DFT results

| Formula | Space group | System | Functional | Remark | Result |
|---|---|---|---|---|---|
| FeWB4 | Immm | - | HSE06 | doubtful | lowest zone-center optical phonon frequency (negative if imaginary) 162.8 cm-1 |
| CuBiOTe | P4/nmm | +1.5% uniaxial strain along [100] | PBEsol | - | volume per atom 19.1 A^3/atom |